DFT results

| Crystal | Case | Method | Remark | Shortest Cl–Ni_surf bond distance [Å] | d_max(Cl–Ni_surf) [Å] | Height h above the top non-H atom of the adsorbate-free slab [Å] |
|---|---|---|---|---|---|---|
| bare Ni(111) | Cl atom (bonded to 3 Ni of the surface) of reacted MoO2Cl2 (split into ClMoO2 (on Ni) and Cl (on Ni)), coverage 1.20 per nm² | r2SCAN+rVV10 | other products may be lower | 2.28 | 2.31 | 1.8 |